crystal	case	functional	remark	Bader charge on Hf in the ground state [e]	Bader charge of Hf with the core hole (hole charge included) [e]
fluorinated monoclinic HfO<sub>2</sub>(001) surface with 7.6 bridging F atoms per nm²	surface Hf atom (bonded to 4 O and 2 F, and to O of the adsorbate; 1.1 Å below the adsorbate-free surface's top heavy atom) beside intact adsorbed O3, coverage 0.95 per nm²	r²SCAN on r²SCAN+rVV10 geometries	one of several forms of this termination; the surface is metastable, as it has a lower form	2.66	2.83